First-principles data

Compound, Case, Functional, Remark, Adsorption energy (negative if bound) [eV], Change in adsorption energy from the clean surface (positive if weaker) [eV]
"Si₃H₈ on δ-Ni₂Si(100) in the b < a < c setting, Ni-terminated, precovered with CH₂CHCH₂ (2.9 nm⁻²)", periodic surface cell of 1.05 square nanometres, optB88-vdW//rev-vdW-DF2, "the same calculation in rev-vdW-DF2 missed its lab check on clean surfaces; the layer rearranges into a higher form than its reference, and a lower one may exist; an adsorbate has partly split; it may split as it lands", -1.89, 1.32